We ran rev-vdW-DF2 on the reaction Cu(vtms)* → Cu* + vtms* on Al-terminated θ-CuAl2(001) (vtms: vinyltrimethylsilane, SiC5H12) (remark: this method puts whole depositions too far uphill; the surface itself rearranges) and found that its Δ$_{r}$E for separately adsorbed species is -0.20 eV.